Computed values

## NaRhS2 in R-3m
GGA-PBEsol results
remark: without LO-TO splitting
highest phonon wavenumber at q = 0 (without LO–TO splitting): 325 cm-1

## Ba3RhC3N3 in #176, under 6 GPa pressure
GGA-PBEsol results
effective mass of electrons: 0.71 m₀

## BeHg3SeTe3 in #38, under 3 GPa pressure
GGA-PBEsol results
reflectance at 589 nm: 38.41 %
real refractive index (589 nm): 3.610
extinction coefficient at 589 nm: 1.480
real refractive index (193 nm): 1.520
extinction coefficient at 193 nm: 2.265

## InYAl2N4 in #156, (0001)-plane biaxial strain: -3%
mBJ results
theoretical electronic band gap: 2.33 eV

## SbPSe in #129
GGA-PBEsol results
volume per atom: 21.6 A^3/atom

## Ca2CdO3 in #164
SevenNet-0+D3(BJ) (machine-learned potential) results
E_f: -2.48 eV/atom

## C2H4N2S2 in P21/c, at 4 GPa
r2SCAN+D3(BJ) results
remark: doubtful
cell parameter along the b axis: 7.348 Å
cell parameter along the c axis: 7.876 Å

## VMo8 in #139
PET-OMat-S (machine-learned potential) results
volume per atom: 15.5 A^3/atom